Calculated properties

| crystal | space group | system | theory | remark | result |
|---|---|---|---|---|---|
| molybdenite (molybdenum disulfide) | P63/mmc | interstitial magnesium, using elemental reference phases for the atomic chemical potentials | r2SCAN+rVV10 with HSE06 band edges | a lower state may be missing; not checked against measurements | formation energy with Fermi level in mid gap -0.27 eV; most stable charge with Fermi level in mid gap 2 e |
| rhombohedral YOF | R-3m | Mo on Y's site, with the pure elements as reservoirs | HSE06 | a hybrid suits this metal reservoir poorly; not checked against measurements | formation energy with Fermi level in mid gap 6.31 eV; most stable charge with Fermi level in mid gap 1 e; formation energy with Fermi level at valence band top (charge +3) -1.63 eV; formation energy with Fermi level at valence band top (charge +2) 0.34 eV; formation energy with Fermi level at valence band top (charge +1) 3.00 eV; formation energy with Fermi level at valence band top (charge 0) 7.41 eV |